Computed values

r²SCAN run on GaN in the P63mc structure containing 6.1×10²⁰ germanium impurities per cubic centimeter on 1.39% of the nitrogen lattice positions, periodically repeated neutral dopants, lattice constants fixed at the undoped r2SCAN values, no SOC (remark: not checked against measurements) finished: calculated center of gravity of the minority-spin in-gap impurity band relative to the valence-band maximum = 1.04 eV, calculated low-energy edge of the spin-minority impurity band (IB) in the forbidden gap, measured from the VB top = 0.80 eV, calculated in-gap impurity band (IB) upper edge for minority spin (VBM = 0) = 1.21 eV, in-gap impurity band (IB) occupancy for minority spin = 67 %, in-gap IB weight on Ge (minority spin, ↓) = 29 %, fraction of the minority-spin in-gap impurity band localized on the nearest neighbors of Ge = 25 %
HSE run on rhombohedral molybdenum disulphide, silicon replacing molybdenum (Si_{Mo}) finished: q_max (stable charge states) = 0.00 e, lowest stable charge state = -2 e